* PuS$_{2}$ (P$\bar{3}$m1, trigonal), (0001) facet: r2SCAN+rVV10 surface energy 0.13 J/m2
* Na$_{3}$LiCd$_{4}$Al$_{4}$P$_{8}$ (P1, triclinic), (100) facet: DFT (r2SCAN) surface energy 0.63 J/m2
* NaNO3 (P21/m), (001) surface: r2SCAN+rVV10 (remark: perhaps lowered by a distortion) surface energy 0.25 J/m2
* Li2Mg2Nb5Ir5Zn4Ga2 (Imm2), (152) surface: DFT (r2SCAN) (remark: may be polar) surface energy 2.05 J/m2
* VBO$_{4}$ (I$\bar{4}$, tetragonal), (112) facet: r2SCAN+U+rVV10 surface energy 0.44 J/m2
* Ga$_{2}$HfS$_{4}$ (P3m1, trigonal), (10$\bar{1}$6) facet: r2SCAN+rVV10 (remark: may be polar) surface energy 0.71 J/m2
* half-Heusler TaCoSn, (111) facet, spin-paired calculation: DFT (PBEsol) (remark: may be polar) surface energy 2.34 J/m2
* AgMo2(PO4)3 (C2/c), (10-1) surface: r2SCAN+rVV10 surface energy 1.06 J/m2
* Hf$_{2}$O$_{2}$SeS (P2$_{1}$, monoclinic), (110) facet: DFT (r2SCAN) surface energy 0.89 J/m2
* Ba$_{2}$TiTaO$_{6}$ (Fm$\bar{3}$m, cubic), (111) facet: DFT (r2SCAN) surface energy 1.35 J/m2
* Mg$_{15}$PdHf$_{16}$N$_{32}$ (I$\bar{4}$m2, tetragonal), (100) facet: DFT (r2SCAN) surface energy 1.53 J/m2
* LaBi$_{2}$O$_{4}$I (P4/mmm, tetragonal), (001) facet: DFT (r2SCAN) surface energy 0.28 J/m2
* LaNi (Cmcm, orthorhombic), (010) facet, spin-paired calculation: DFT (r2SCAN) surface energy 0.60 J/m2
* Ti$_{2}$Fe$_{4}$BeAl (P4/mmm, tetragonal), (100) facet: DFT (r2SCAN) surface energy 2.01 J/m2
* BaSr$_{2}$As$_{2}$ (P$\bar{3}$m1, trigonal), (0001) facet: DFT (r2SCAN) surface energy 0.45 J/m2
* Zr2WRu5B2 (P4/mbm), (101) surface: DFT (r2SCAN) surface energy 3.13 J/m2
* Ag$_{2}$CdSnS$_{4}$ (I$\bar{4}$, tetragonal), (101) facet: r2SCAN+rVV10 surface energy 0.50 J/m2
* TaMo$_{5}$N$_{9}$ (Cm, monoclinic), (31$\bar{1}$) facet: DFT (r2SCAN) surface energy 2.23 J/m2
* Co$_{3}$Ni (P6$_{3}$/mmc, hexagonal), (30$\bar{3}$1) facet: DFT (r2SCAN) surface energy 2.60 J/m2
* LiRhAl2 (R-3m), (10-11) surface: DFT (r2SCAN) surface energy 1.27 J/m2
* HfTiO$_{4}$ (P2/c, monoclinic), (11$\bar{1}$) facet: DFT (r2SCAN) surface energy 1.19 J/m2
* SrZnSe$_{2}$ (Pnma, orthorhombic), (101) facet: DFT (r2SCAN) surface energy 0.41 J/m2
* KSCN (Pbcm), (012) surface: DFT (r2SCAN) surface energy 0.17 J/m2
* LaCu$_{4}$Ag (F$\bar{4}$3m, cubic), (110) facet: DFT (r2SCAN) surface energy 1.32 J/m2